P in place of one W atom 3.1 Å below the Si-terminated tetragonal WSi2(112) surface was studied in r2SCAN+rVV10 on rescaled rev-vdW-DF2 geometries (remark: the same calculation in rev-vdW-DF2 missed its lab check on pure metals; metastable, as a structure with a displaced host atom lies lower), where its energy change on replacing one tungsten atom with phosphorus drawn from gaseous PH3 less 3/2 H2, the removed atom going to solid tungsten equals 3.60 eV and its segregation energy E_seg with respect to the same type of site at a depth of 5.1 Å (negative if this site is favoured) equals -0.81 eV.
Within DFT-PBEsol, cleavage along a (0001) plane decorated with H interstitials in cobalt metal [P63/mmc, hexagonal] (4.78 H atoms/nm² (1 per 4 primitive surface cells), charge-neutral supercell, cleaved between atomic layers 1.98 Å apart) is found to have a largest magnetic moment on any atom after rigid separation by 0.25 Å of 1.74 μ_B, a largest magnetic moment on any atom after rigid separation by 0.45 Å of 1.76 μ_B, a largest magnetic moment on any atom after rigid separation by 0.52 Å of 1.77 μ_B, a largest magnetic moment on any atom after rigid separation by 0.65 Å of 1.78 μ_B, a largest magnetic moment on any atom after rigid separation by 0.9 Å of 1.79 μ_B and a largest magnetic moment on any atom after rigid separation by 1.4 Å of 1.80 μ_B.
Within HSE06 on r2SCAN geometries, a Ga atom (bonded to 6 O at 1.92 to 2.14 Å) in amorphous InGaZnO4 (pristine, quenched model 5) (remark: such values missed their lab check; a learned potential made the glass) is found to have a ⁷¹Ga quadrupole coupling C_Q (eQV_zz/h) of -9.0 MHz.
Within DFT (LDA), polar orthorhombic (Pca21) ZrO2 ((001) film, ε_xx = ε_yy = -3%) (remark: not checked against measurements) is found to have a lattice constant a of 5.057 angstrom, a b-axis lattice constant of 4.866 angstrom and a unit-cell dimension along the c axis of 5.146 angstrom.